At the PBEsol level, Al2Ga3N4P (Cm) (ε_biax = +2% in the (010) plane, all other strains zero) shows a strain-induced change in total energy of 11.67 meV per atom and an average in-plane stress (σ_xx + σ_yy)/2 (tensile > 0) of 7.208 GPa. According to MN15-L, MoNZr (P4/nmm) (pressurized to 16 GPa) has a density of electronic states g(E) within roughly 0.2 eV on either side of the Fermi level of 0.379 states/eV per atom.